- SiHCl3 on the bare In2O3(111) surface, bixbyite structure, adsorbed without dissociation, 0.56/nm²: r2SCAN+rVV10 (remark: at best metastable, as a reacted form is lower in r2SCAN+rVV10) shortest adsorbate–surface Cl–In distance 2.62 Å, shortest adsorbate–surface Si–O distance 1.76 Å, largest Δr(Si–Cl) upon adsorption 0.191 Å, largest Δr(Si–H) upon adsorption 0.007 Å